[DFT (r2SCAN)] alpha-C₂SiTi₃: electronic density of states near the Fermi level (within about 0.4 eV) = 0.303 states/eV per atom
[DFT (r2SCAN)] Ta4AlGe [I422]: electronic density of states near the Fermi level (within about 0.4 eV) = 0.568 states/eV per atom